We ran r2SCAN0 on trigonal lutetium yttrium bismuth oxide Lu$_8$Y$_7$BiO$_{24}$ (P$\bar{3}$m1) and found that its crystal density is 7.41 g/cm^3 and its decomposition energy (negative if stable) is 96 meV per atom.
When the (21-30) surface of Nb3S4 (P63/m) is calculated with DFT (r2SCAN), the surface energy per unit area is 0.93 J m-2.
We ran r2SCAN0 on triclinic calcium cerium zirconium oxide Ca$_{16}$CeZr$_{15}$O$_{48}$ (P$\bar{1}$) and found that its crystal density is 4.72 g/cm^3 and its decomposition energy (negative if stable) is 10 meV per atom.
When ScOBr (Pmmn) is calculated with optB86b-vdW, the calculated band gap is 3.24 eV.
When orthorhombic scandium zinc telluride Sc$_6$ZnTe$_2$ (Pnma) is calculated with r2SCAN+rVV10 (remark: the magnetic order is undecided), the total magnetic moment per atom is 0.03 μB per atom.
When a rhombohedral scandium tin boride Sc$_{17}$SnB$_{36}$(10$\bar{1}$4) slab (R$\bar{3}$m) is calculated with DFT (r2SCAN), the surface energy per unit area is 2.83 J m-2.
When a cubic nickel silicide Ni$_7$Si(331) slab (Fm$\bar{3}$m) is calculated with DFT (r2SCAN), the surface energy per unit area is 2.39 J m-2.
We ran r2SCAN+rVV10 on orthorhombic Sm$_2$CoGa$_3$ intermetallic (Pmm2) (remark: 4f moments left out) and found that its maximum local magnetic moment is 1.58 μB, its magnetization is 0.00 T, its abs(P(E$_F$)) is 0.00 % and its energy gain of the FM state over the most stable alternative spin configuration is -7 meV per magnetic atom.